Computed values

Calculations on the reaction N-SiH2Cl* + N → N-SiHCl* + NH (hydrogen abstraction by a radical; following N-H* + SiH2Cl2 → N-SiH2Cl* + HCl; the grafted Si is bonded to one NH of the surface) on β-Si3N4(0001) with 6.0 NH2 and 6.0 NH per nm² (1.50 nm² cell) with r2SCAN+rVV10 yield a saddle-point distance R(N···H) of the bond formed in the reaction of 1.31 Å, a saddle-point distance R(Si···H) of the bond broken in the reaction of 1.74 Å and a TS imaginary frequency (lower bound) of 1269 cm^-1.